Relaxed structures from a DFT study of interstitial B at the Si core of the Frank partial of vacancy type in SiC (P63mc)

They can include metastable forms and reference structures, such as a clean host or a free molecule. Learned potentials proposed many of the starting structures, and made any amorphous part.

The defect in the dipole's cell (BC360Si360, charge +2, net moment 1 μB), relaxed in r2SCAN:
721
Lattice="15.9459 -19.0004 0.0069 16.0182 19.0004 0.1043 0 0 12.3107" pbc="T T T"
Si 21.263 -10.885 0.049
C 15.931 -9.077 0.037
Si 14.173 -8.37 0.03
Si 10.656 -5.572 0.023
C 21.249 -8.993 0.055
Si 19.466 -8.441 0.052
Si 24.794 -8.039 0.069
C 19.47 -6.553 0.07
C 14.188 -6.492 0.052
Si 15.971 -5.935 0.067
Si 21.219 -5.882 0.078
C 16.019 -4.063 0.097
C 21.228 -4.016 0.093
C 10.704 -3.709 0.068
Si 17.777 -3.444 0.1
Si 22.954 -3.361 0.112
Si 12.541 -3.337 0.099
C 17.858 -1.569 0.13
C 23.057 -1.485 0.141
Si 16.115 -0.937 0.143
Si 21.28 -0.943 0.133
C 21.237 0.896 0.133
Si 19.498 1.55 0.137
C 8.988 2.866 0.122
C 24.701 3.116 0.104
C 19.488 3.418 0.122
Si 21.241 3.988 0.112
Si 16.024 4.059 0.138
C 10.688 5.608 0.116
Si 7.119 5.747 0.071
C 21.276 5.842 0.093
C 16.008 5.932 0.116
Si 12.454 6.377 0.117
Si 17.765 6.574 0.108
C 7.126 7.657 0.07
C 12.465 8.258 0.099
C 17.767 8.464 0.091
Si 10.657 8.683 0.091
Si 15.989 9.08 0.093
C 10.659 10.572 0.074
C 12.685 -1.512 0.176
Si 10.975 -0.869 0.229
C 16.118 0.929 0.169
Si 14.38 1.551 0.194
C 14.29 3.411 0.153
Si 10.731 3.748 0.152
C 11.041 0.919 0.287
Si 9.22 1.025 0.398
Si 24.32 1.369 0.385
Si 6.359 0.231 1.23
C 7.996 -3.319 1.414
Si 4.461 -2.305 1.431
C 4.497 -0.357 1.359
C 16.793 -16.752 1.49
C 18.621 -14.199 1.531
C 13.235 -14.042 1.521
Si 15.038 -13.488 1.529
C 9.731 -11.101 1.532
Si 13.284 -10.826 1.547
C 7.942 -8.388 1.512
Si 11.509 -8.149 1.547
C 6.162 -5.675 1.486
Si 7.967 -5.223 1.471
C 2.631 -2.902 1.462
Si 0.813 0.325 1.452
C 6.352 2.286 1.486
Si 2.675 2.88 1.483
Si 20.41 -13.518 1.555
C 15.04 -11.573 1.553
C 20.401 -11.587 1.58
Si 18.607 -10.999 1.569
C 18.594 -9.098 1.586
C 13.261 -8.936 1.563
C 23.923 -8.743 1.608
Si 16.824 -8.461 1.581
Si 22.114 -8.312 1.602
C 16.836 -6.571 1.603
C 22.112 -6.441 1.613
C 11.513 -6.268 1.562
Si 18.598 -5.944 1.612
Si 13.331 -5.834 1.593
Si 23.861 -5.73 1.62
C 18.632 -4.069 1.635
C 13.389 -3.985 1.634
C 23.844 -3.909 1.625
Si 15.17 -3.421 1.641
Si 20.374 -3.416 1.641
Si 9.813 -3.011 1.61
Si 25.492 -2.989 1.618
C 29.118 -2.933 1.597
Si 24.209 -1.138 1.613
C 30.922 -0.306 1.58
C 25.343 0.395 1.561
Si 27.268 0.517 1.572
Si 22.156 1.529 1.634
C 27.378 2.509 1.606
Si 29.208 3.027 1.607
Si 8.038 3.309 1.635
Si 23.867 3.837 1.633
C 8.03 5.221 1.622
C 23.932 5.661 1.631
C 18.641 5.93 1.647
Si 25.757 6.008 1.623
Si 9.776 6.099 1.647
Si 20.413 6.507 1.638
C 9.796 7.985 1.632
Si 7.981 8.374 1.611
C 15.121 8.426 1.635
C 20.418 8.387 1.625
Si 23.993 8.726 1.623
Si 13.326 8.943 1.634
Si 18.653 9.078 1.627
C 13.316 10.847 1.617
C 18.641 10.976 1.613
Si 11.508 11.301 1.61
Si 22.2 11.417 1.611
Si 16.858 11.633 1.613
C 11.492 13.23 1.599
C 16.842 13.556 1.599
Si 13.224 14.088 1.6
Si 18.641 14.174 1.59
Si 14.989 16.754 1.583
C 15.267 -1.556 1.681
C 20.461 -1.55 1.674
Si 13.539 -0.916 1.712
Si 18.705 -0.942 1.674
C 13.563 0.926 1.743
C 18.707 0.926 1.695
Si 16.955 1.564 1.701
C 11.677 3.323 1.702
C 16.895 3.438 1.677
C 22.087 3.37 1.652
Si 13.405 3.992 1.688
Si 18.636 4.057 1.665
C 13.37 5.844 1.659
Si 15.121 6.539 1.652
C 9.945 -1.179 1.797
Si 11.823 1.508 1.801
C 8.761 -0.069 2.047
C 7.282 -0.561 2.617
Si 7.18 -2.51 2.908
Si 3.576 0.306 2.933
C 14.054 -16.693 3.036
Si 15.889 -16.096 3.036
C 8.828 -5.951 3.027
Si 5.312 -4.946 3.018
C 5.346 -3.003 2.979
C 1.73 -0.325 2.979
C 3.592 2.238 3.013
Si 5.409 2.909 3.035
C 15.917 -14.173 3.063
Si 17.718 -13.556 3.074
Si 12.386 -13.303 3.064
C 17.716 -11.638 3.101
C 12.378 -11.393 3.083
Si 15.942 -10.971 3.096
Si 21.263 -10.888 3.128
Si 10.636 -10.568 3.074
C 15.931 -9.077 3.114
C 21.249 -8.998 3.135
C 10.596 -8.681 3.081
Si 14.173 -8.369 3.107
Si 19.468 -8.439 3.13
Si 8.844 -7.848 3.051
C 14.188 -6.492 3.13
C 19.475 -6.549 3.148
Si 15.972 -5.934 3.145
Si 10.655 -5.572 3.1
C 10.703 -3.709 3.145
C 26.495 -3.332 3.148
Si 28.177 -2.338 3.137
C 28.107 -0.275 3.116
Si 29.999 0.355 3.121
Si 24.664 1.235 3.097
C 5.385 4.873 3.087
Si 7.119 5.747 3.148
C 7.126 7.656 3.147
Si 19.537 11.588 3.149
C 14.147 13.496 3.141
C 19.527 13.507 3.132
Si 15.933 14.187 3.136
C 15.908 16.117 3.122
Si 17.737 16.751 3.105
Si 24.798 -8.048 3.152
C 24.801 -6.174 3.153
Si 21.228 -5.875 3.154
Si 26.521 -5.272 3.152
C 16.02 -4.063 3.175
C 21.247 -4.003 3.168
Si 17.778 -3.442 3.177
Si 12.54 -3.337 3.176
Si 22.985 -3.335 3.161
C 17.857 -1.567 3.206
C 23.158 -1.426 3.156
Si 16.116 -0.938 3.22
Si 21.361 -0.919 3.195
C 16.125 0.928 3.24
C 21.361 0.922 3.237
Si 19.569 1.557 3.226
C 8.988 2.867 3.199
C 24.682 3.064 3.154
Si 26.57 3.319 3.154
C 14.292 3.411 3.229
C 19.495 3.421 3.205
Si 10.731 3.747 3.229
Si 21.244 3.993 3.201
Si 16.027 4.059 3.214
C 26.594 5.234 3.161
C 10.688 5.608 3.193
C 21.277 5.85 3.18
C 16.009 5.931 3.192
Si 23.07 6.344 3.167
Si 12.455 6.376 3.194
Si 17.766 6.573 3.184
C 23.075 8.209 3.163
C 12.467 8.256 3.176
C 17.767 8.464 3.168
Si 10.66 8.681 3.169
Si 21.318 8.961 3.162
Si 15.99 9.08 3.17
C 10.664 10.567 3.151
C 21.302 10.847 3.151
C 15.973 10.983 3.155
Si 14.175 11.552 3.154
C 12.683 -1.512 3.252
Si 10.973 -0.869 3.306
Si 14.384 1.551 3.268
C 11.039 0.919 3.364
Si 9.219 1.025 3.475
Si 6.359 0.23 4.308
C 4.497 -0.357 4.437
Si 7.967 -5.224 4.549
C 7.995 -3.319 4.491
C 2.631 -2.902 4.54
Si 4.461 -2.305 4.509
Si 0.806 0.324 4.53
C 16.79 -16.753 4.568
C 18.62 -14.2 4.609
C 13.236 -14.041 4.599
Si 15.038 -13.488 4.606
Si 20.409 -13.519 4.633
C 15.04 -11.573 4.63
C 9.729 -11.102 4.61
Si 18.607 -10.999 4.646
Si 13.284 -10.826 4.625
C 13.26 -8.936 4.639
C 7.943 -8.385 4.59
Si 11.509 -8.148 4.625
C 11.513 -6.268 4.64
C 6.162 -5.675 4.564
C 25.354 0.413 4.605
C 6.352 2.286 4.564
Si 2.673 2.878 4.561
C 20.4 -11.588 4.658
C 18.594 -9.098 4.663
C 23.923 -8.748 4.687
Si 16.825 -8.46 4.659
Si 22.115 -8.312 4.678
C 16.837 -6.57 4.68
C 22.114 -6.44 4.689
Si 18.601 -5.941 4.688
Si 13.331 -5.834 4.67
Si 23.862 -5.724 4.69
C 18.638 -4.065 4.709
C 13.389 -3.985 4.711
C 23.843 -3.899 4.693
Si 15.169 -3.421 4.717
Si 20.384 -3.407 4.707
Si 9.813 -3.011 4.688
Si 25.499 -2.991 4.691
C 29.115 -2.934 4.678
C 20.486 -1.54 4.725
Si 24.234 -1.126 4.678
Si 18.72 -0.941 4.737
C 30.909 -0.307 4.658
Si 27.262 0.516 4.653
C 27.38 2.513 4.684
Si 29.207 3.028 4.685
Si 8.038 3.309 4.713
C 22.089 3.358 4.745
Si 23.869 3.806 4.703
Si 18.633 4.059 4.742
C 8.03 5.221 4.7
C 23.932 5.644 4.694
C 13.37 5.843 4.736
C 18.639 5.931 4.724
Si 25.753 6.005 4.705
Si 9.776 6.098 4.725
Si 15.122 6.538 4.729
Si 20.409 6.515 4.715
C 9.797 7.985 4.71
Si 7.981 8.371 4.689
C 15.122 8.424 4.712
C 20.415 8.393 4.703
Si 23.993 8.731 4.701
Si 13.328 8.942 4.712
Si 18.652 9.08 4.704
C 13.319 10.844 4.695
C 18.64 10.977 4.691
Si 11.511 11.297 4.691
Si 22.2 11.418 4.689
Si 16.857 11.634 4.691
C 11.496 13.218 4.684
C 16.841 13.556 4.677
Si 13.222 14.086 4.68
Si 18.64 14.174 4.668
Si 14.984 16.753 4.661
C 15.263 -1.556 4.755
Si 13.537 -0.916 4.787
C 13.563 0.926 4.815
C 18.716 0.927 4.758
Si 16.96 1.564 4.768
C 11.677 3.323 4.778
C 16.894 3.438 4.752
Si 13.406 3.992 4.764
C 9.945 -1.179 4.875
Si 11.823 1.508 4.876
Si 22.189 1.515 4.863
C 8.761 -0.069 5.125
C 7.282 -0.561 5.695
Si 7.18 -2.51 5.986
Si 3.576 0.306 6.01
Si 24.486 1.266 6.011
C 14.049 -16.694 6.115
Si 15.886 -16.096 6.113
C 15.916 -14.174 6.14
Si 12.386 -13.299 6.141
Si 8.844 -7.848 6.129
C 8.828 -5.951 6.106
Si 5.312 -4.947 6.096
C 5.346 -3.004 6.057
C 1.729 -0.325 6.055
C 3.592 2.238 6.09
Si 5.409 2.908 6.113
Si 17.717 -13.556 6.151
C 17.716 -11.638 6.178
C 12.381 -11.389 6.16
Si 15.941 -10.972 6.173
Si 21.263 -10.888 6.205
Si 10.637 -10.569 6.151
C 15.931 -9.077 6.191
C 21.249 -8.998 6.212
C 10.596 -8.681 6.158
Si 14.173 -8.37 6.185
Si 19.468 -8.439 6.207
Si 24.798 -8.047 6.227
C 14.188 -6.492 6.207
C 19.474 -6.549 6.225
C 24.8 -6.174 6.227
Si 15.972 -5.934 6.221
Si 21.226 -5.875 6.227
Si 10.656 -5.572 6.178
Si 26.52 -5.271 6.229
C 16.019 -4.063 6.25
C 21.243 -4.003 6.241
C 10.703 -3.709 6.223
Si 17.777 -3.443 6.249
Si 22.979 -3.331 6.224
C 26.491 -3.332 6.231
Si 28.169 -2.337 6.216
C 23.141 -1.422 6.217
C 28.084 -0.274 6.202
Si 29.988 0.356 6.201
C 24.697 3.086 6.219
Si 26.553 3.323 6.227
C 5.385 4.873 6.165
C 26.601 5.24 6.238
Si 7.119 5.747 6.227
Si 23.069 6.34 6.235
C 7.126 7.656 6.226
C 23.075 8.207 6.237
C 17.767 8.464 6.246
Si 10.66 8.681 6.247
Si 21.318 8.96 6.24
Si 15.989 9.08 6.248
C 10.663 10.567 6.232
C 21.302 10.847 6.229
C 15.973 10.983 6.233
Si 14.175 11.552 6.232
Si 19.537 11.588 6.227
C 14.147 13.496 6.221
C 19.527 13.507 6.21
Si 15.932 14.187 6.214
C 15.908 16.116 6.199
Si 17.736 16.75 6.182
Si 12.54 -3.337 6.254
C 17.854 -1.567 6.268
C 12.684 -1.512 6.33
Si 16.114 -0.937 6.289
Si 21.337 -0.923 6.271
C 16.121 0.929 6.307
Si 14.381 1.551 6.34
Si 19.519 1.554 6.314
C 8.988 2.867 6.277
C 14.29 3.411 6.306
C 19.484 3.423 6.284
Si 10.731 3.747 6.306
Si 21.231 4.004 6.271
Si 16.025 4.059 6.29
C 10.688 5.608 6.271
C 16.008 5.931 6.27
C 21.272 5.856 6.255
Si 12.455 6.376 6.271
Si 17.766 6.574 6.261
C 12.467 8.256 6.254
Si 10.974 -0.869 6.383
C 11.04 0.919 6.44
C 21.262 0.911 6.354
Si 9.22 1.025 6.552
Si 6.359 0.23 7.386
C 4.498 -0.357 7.514
C 16.791 -16.753 7.645
C 6.163 -5.675 7.642
Si 7.967 -5.223 7.627
C 7.996 -3.318 7.569
C 2.631 -2.902 7.617
Si 4.461 -2.305 7.586
Si 0.809 0.325 7.605
C 25.243 0.437 7.64
C 6.352 2.286 7.642
Si 2.674 2.879 7.638
C 18.621 -14.2 7.686
C 13.233 -14.043 7.676
Si 15.035 -13.489 7.683
Si 20.41 -13.518 7.711
C 15.039 -11.573 7.707
C 20.401 -11.587 7.736
C 9.73 -11.102 7.687
Si 18.606 -10.999 7.723
Si 13.284 -10.825 7.703
C 18.594 -9.099 7.74
C 13.261 -8.935 7.717
Si 16.823 -8.461 7.736
C 7.942 -8.389 7.668
Si 11.509 -8.149 7.703
C 11.513 -6.268 7.717
Si 13.331 -5.834 7.748
Si 24.195 -1.128 7.741
C 30.914 -0.306 7.731
Si 27.204 0.532 7.724
Si 18.641 14.174 7.745
Si 14.985 16.754 7.738
C 23.923 -8.743 7.766
Si 22.113 -8.311 7.754
C 16.834 -6.572 7.758
C 22.111 -6.44 7.765
Si 18.596 -5.946 7.765
Si 23.859 -5.726 7.759
C 18.628 -4.071 7.784
C 13.389 -3.985 7.788
C 23.838 -3.905 7.759
Si 15.17 -3.421 7.794
Si 20.369 -3.421 7.777
Si 9.813 -3.011 7.766
Si 25.484 -2.979 7.762
C 29.114 -2.931 7.755
C 15.267 -1.555 7.831
C 20.445 -1.559 7.785
Si 18.691 -0.943 7.807
C 18.666 0.924 7.838
Si 16.932 1.564 7.847
C 27.367 2.511 7.758
Si 29.199 3.025 7.76
Si 8.039 3.309 7.791
C 16.887 3.44 7.832
C 22.075 3.377 7.812
Si 23.865 3.826 7.752
Si 13.404 3.992 7.842
Si 18.627 4.061 7.82
C 8.03 5.221 7.777
C 23.93 5.655 7.766
C 13.369 5.844 7.814
C 18.637 5.933 7.803
Si 25.756 6.005 7.78
Si 9.776 6.098 7.803
Si 15.121 6.539 7.807
Si 20.409 6.512 7.795
C 9.796 7.985 7.788
Si 7.981 8.374 7.767
C 15.121 8.426 7.79
C 20.417 8.39 7.782
Si 23.993 8.725 7.779
Si 13.326 8.943 7.789
Si 18.652 9.079 7.783
C 13.316 10.847 7.773
C 18.641 10.976 7.769
Si 11.508 11.301 7.771
Si 22.2 11.417 7.766
Si 16.858 11.634 7.769
C 11.491 13.23 7.768
C 16.842 13.556 7.754
Si 13.223 14.089 7.759
Si 13.539 -0.915 7.864
C 13.563 0.927 7.891
Si 22.08 1.538 7.918
C 11.676 3.323 7.856
C 9.946 -1.179 7.952
Si 11.823 1.508 7.953
C 8.763 -0.069 8.202
C 7.283 -0.56 8.773
Si 24.291 1.359 8.925
C 5.346 -3.003 9.135
Si 7.181 -2.51 9.064
C 1.73 -0.324 9.132
Si 3.577 0.306 9.087
C 14.05 -16.691 9.191
Si 15.888 -16.094 9.19
C 15.917 -14.173 9.218
Si 17.718 -13.556 9.228
Si 12.383 -13.3 9.219
C 12.38 -11.39 9.238
Si 10.636 -10.57 9.23
C 10.596 -8.682 9.237
Si 8.844 -7.849 9.207
C 8.828 -5.952 9.183
Si 5.313 -4.947 9.174
C 23.049 -1.476 9.243
C 3.592 2.238 9.168
Si 5.41 2.909 9.19
C 5.385 4.873 9.242
C 17.716 -11.638 9.256
Si 15.941 -10.972 9.251
Si 21.263 -10.885 9.284
C 15.93 -9.077 9.269
C 21.249 -8.993 9.291
Si 14.173 -8.369 9.262
Si 19.466 -8.441 9.285
Si 24.794 -8.039 9.308
C 19.469 -6.553 9.303
C 14.187 -6.492 9.285
C 24.793 -6.155 9.309
Si 15.97 -5.935 9.299
Si 21.219 -5.881 9.303
Si 10.656 -5.572 9.256
Si 26.514 -5.263 9.311
C 16.018 -4.063 9.329
C 21.226 -4.016 9.316
C 10.704 -3.709 9.301
Si 17.775 -3.445 9.329
Si 22.95 -3.355 9.274
Si 12.542 -3.337 9.332
C 26.477 -3.288 9.312
Si 28.18 -2.322 9.291
Si 21.269 -0.945 9.321
C 28.099 -0.266 9.259
Si 30 0.361 9.267
C 24.693 3.098 9.279
Si 26.547 3.318 9.294
C 26.599 5.235 9.316
C 10.688 5.608 9.349
Si 7.118 5.747 9.304
C 21.274 5.847 9.339
C 16.007 5.932 9.348
Si 23.072 6.329 9.318
Si 12.455 6.377 9.349
Si 17.764 6.575 9.34
C 7.126 7.657 9.303
C 23.076 8.199 9.318
C 12.465 8.258 9.332
C 17.766 8.465 9.325
Si 10.657 8.683 9.324
Si 21.319 8.959 9.319
Si 15.989 9.08 9.326
C 10.659 10.572 9.309
C 21.303 10.846 9.307
C 15.973 10.983 9.311
Si 14.175 11.553 9.309
Si 19.537 11.587 9.305
C 14.149 13.497 9.297
C 19.528 13.506 9.287
Si 15.934 14.187 9.291
C 15.91 16.117 9.276
Si 17.737 16.751 9.259
C 17.853 -1.57 9.352
C 12.686 -1.511 9.408
Si 16.111 -0.937 9.371
C 16.108 0.929 9.392
C 21.194 0.893 9.398
Si 14.374 1.552 9.421
Si 19.47 1.552 9.383
C 8.989 2.866 9.355
C 14.287 3.411 9.385
C 19.481 3.421 9.362
Si 10.731 3.747 9.384
Si 21.234 3.995 9.35
Si 16.021 4.06 9.369
Si 10.975 -0.869 9.461
C 11.042 0.92 9.519
Si 9.221 1.025 9.63
Si 6.36 0.231 10.463
C 7.996 -3.319 10.647
C 4.498 -0.357 10.592
C 16.792 -16.751 10.722
C 7.942 -8.39 10.745
C 6.163 -5.675 10.72
Si 7.968 -5.224 10.704
C 2.632 -2.902 10.694
Si 4.461 -2.305 10.664
Si 0.811 0.326 10.682
C 6.352 2.287 10.719
Si 2.675 2.88 10.716
C 18.621 -14.199 10.764
C 13.236 -14.038 10.754
Si 15.039 -13.486 10.761
Si 20.41 -13.518 10.788
C 15.041 -11.572 10.785
C 20.4 -11.587 10.813
C 9.727 -11.108 10.765
Si 18.606 -10.999 10.801
Si 13.285 -10.825 10.78
C 18.593 -9.099 10.818
C 13.261 -8.935 10.795
C 23.922 -8.742 10.842
Si 16.823 -8.462 10.814
Si 22.117 -8.303 10.833
Si 11.51 -8.148 10.78
C 16.833 -6.572 10.836
C 22.117 -6.422 10.844
C 11.513 -6.268 10.795
Si 18.595 -5.947 10.844
Si 13.331 -5.834 10.826
Si 23.866 -5.696 10.844
C 23.839 -3.829 10.847
Si 9.814 -3.011 10.843
Si 25.506 -2.944 10.845
C 29.118 -2.929 10.829
Si 23.872 -1.167 10.844
C 30.915 -0.304 10.807
B 25.342 0.34 10.779
Si 27.323 0.545 10.817
C 27.372 2.527 10.839
Si 29.209 3.036 10.839
Si 23.88 3.781 10.849
Si 7.98 8.374 10.844
C 18.641 10.976 10.847
Si 11.509 11.302 10.846
Si 22.2 11.417 10.844
Si 16.858 11.634 10.846
C 11.494 13.229 10.838
C 16.842 13.556 10.832
Si 13.225 14.089 10.834
Si 18.642 14.174 10.823
Si 14.989 16.755 10.814
C 18.628 -4.071 10.865
C 13.39 -3.985 10.867
Si 15.17 -3.421 10.873
Si 20.371 -3.425 10.864
C 15.268 -1.555 10.913
C 20.454 -1.56 10.884
Si 13.54 -0.915 10.945
Si 18.692 -0.945 10.896
C 23.904 0.754 10.87
C 18.656 0.921 10.921
Si 22.043 1.476 10.903
Si 16.926 1.563 10.93
Si 8.039 3.309 10.868
C 11.676 3.323 10.935
C 22.101 3.311 10.883
C 16.886 3.439 10.91
Si 13.404 3.992 10.921
Si 18.626 4.061 10.898
C 8.03 5.221 10.855
C 23.93 5.624 10.854
C 13.369 5.844 10.892
C 18.637 5.933 10.881
Si 25.754 5.997 10.857
Si 9.776 6.099 10.88
Si 15.121 6.539 10.885
Si 20.408 6.513 10.872
C 9.795 7.986 10.865
C 15.121 8.426 10.868
C 20.416 8.39 10.859
Si 23.993 8.724 10.856
Si 13.326 8.944 10.867
Si 18.652 9.08 10.86
C 13.316 10.847 10.85
C 9.947 -1.179 11.03
C 13.563 0.927 10.975
Si 11.823 1.508 11.033
C 8.763 -0.069 11.28
C 7.283 -0.56 11.85
Si 7.181 -2.51 12.141
C 5.346 -3.003 12.212
C 1.73 -0.324 12.209
Si 3.577 0.307 12.165
C 3.593 2.238 12.245
C 14.055 -16.691 12.268
Si 15.891 -16.093 12.268
C 15.918 -14.172 12.296
Si 17.719 -13.555 12.307
Si 12.387 -13.297 12.297
C 17.716 -11.638 12.334
C 12.381 -11.389 12.315
Si 15.942 -10.971 12.329
Si 10.637 -10.57 12.305
C 10.596 -8.682 12.313
Si 8.844 -7.849 12.284
C 8.828 -5.952 12.261
Si 5.313 -4.946 12.251
Si 5.41 2.909 12.268
C 5.385 4.873 12.32
Si 17.738 16.751 12.337
C 24.794 -6.156 12.379
Si 26.516 -5.264 12.377
C 26.482 -3.288 12.373
Si 28.189 -2.326 12.369
C 28.132 -0.271 12.359
Si 30.016 0.359 12.357
Si 26.556 3.324 12.39
C 26.603 5.239 12.395
Si 23.072 6.33 12.394
C 23.076 8.199 12.394
Si 21.32 8.958 12.395
C 21.303 10.846 12.385
C 15.973 10.983 12.388
Si 14.175 11.553 12.386
Si 19.537 11.587 12.383
C 14.149 13.497 12.374
C 19.528 13.507 12.365
Si 15.934 14.187 12.368
C 15.91 16.117 12.353
